Calculated properties

As2S2Se (P2_1/c, no. 14), hole carriers / r2SCAN+SOC (remark: The undoped crystal's own electrons and holes change the coefficient by 10 μV/K or more up to 10¹⁸ per cm³ at 900 K, and the second set's often at heavier doping and lower temperature too. Those values hang on the gap, and on giving electrons and holes the same relaxation time. r2SCAN usually makes a gap too narrow. HSE06 gives these bands a gap of 1.80 eV) / Seebeck coefficient at 300 K (doping 1e+18 per cm³) 541 μV/K / Seebeck coefficient at 300 K (doping 1e+19 per cm³) 348 μV/K / Seebeck coefficient at 300 K (doping 1e+20 per cm³) 178 μV/K / Seebeck coefficient at 300 K (doping 1e+21 per cm³) 54 μV/K
ordered Ga0.8Al0.2Sb (R3m, no. 160), electrons in the conduction band / r2SCAN+SOC (remark: The undoped crystal's own electrons and holes change the coefficient by 10 μV/K or more up to 10¹⁸ per cm³ at 900 K, and the second set's often at heavier doping and lower temperature too. Those values hang on the gap, and on giving electrons and holes the same relaxation time. r2SCAN usually makes a gap too narrow. HSE06 gives these bands a gap of 0.76 eV) / Seebeck coefficient at 300 K (doping 1e+18 per cm³) -141 μV/K / Seebeck coefficient at 300 K (doping 1e+19 per cm³) -131 μV/K / Seebeck coefficient at 300 K (doping 1e+20 per cm³) -77 μV/K
double perovskite Ba2O6SbSc, hole carriers / r2SCAN+SOC / Seebeck coefficient at 300 K (doping 1e+18 per cm³) 740 μV/K / Seebeck coefficient at 300 K (doping 1e+19 per cm³) 542 μV/K / Seebeck coefficient at 300 K (doping 1e+20 per cm³) 345 μV/K / Seebeck coefficient at 300 K (doping 1e+21 per cm³) 159 μV/K
monoclinic dilithium sulfate, electrons in the conduction band / r2SCAN+SOC / Seebeck coefficient at 300 K (doping 1e+18 per cm³) -435 μV/K / Seebeck coefficient at 300 K (doping 1e+19 per cm³) -242 μV/K / Seebeck coefficient at 300 K (doping 1e+20 per cm³) -84 μV/K
titanium iodate (Ti(IO3)4) (P-1, no. 2), electrons in the conduction band / r2SCAN+SOC / Seebeck coefficient at 300 K (doping 1e+18 per cm³) -493 μV/K / Seebeck coefficient at 300 K (doping 1e+19 per cm³) -299 μV/K / Seebeck coefficient at 300 K (doping 1e+20 per cm³) -133 μV/K / Seebeck coefficient at 300 K (doping 1e+21 per cm³) -65 μV/K
As2MgO6 (P-31m, no. 162), hole carriers / r2SCAN+SOC / Seebeck coefficient at 300 K (doping 1e+18 per cm³) 805 μV/K / Seebeck coefficient at 300 K (doping 1e+19 per cm³) 607 μV/K / Seebeck coefficient at 300 K (doping 1e+20 per cm³) 409 μV/K / Seebeck coefficient at 300 K (doping 1e+21 per cm³) 213 μV/K
lanthanum silver oxysulfide (LaAgOS) (P4/nmm, no. 129), electrons in the conduction band / HSE06+SOC / Seebeck coefficient at 300 K (doping 1e+18 per cm³) -366 μV/K / Seebeck coefficient at 300 K (doping 1e+19 per cm³) -180 μV/K / Seebeck coefficient at 300 K (doping 1e+20 per cm³) -54 μV/K
Ba3O5Ti (I4/mcm, no. 140), electrons in the conduction band / HSE06+SOC / Seebeck coefficient at 300 K (doping 1e+18 per cm³) -588 μV/K / Seebeck coefficient at 300 K (doping 1e+19 per cm³) -393 μV/K / Seebeck coefficient at 300 K (doping 1e+20 per cm³) -220 μV/K / Seebeck coefficient at 300 K (doping 1e+21 per cm³) -79 μV/K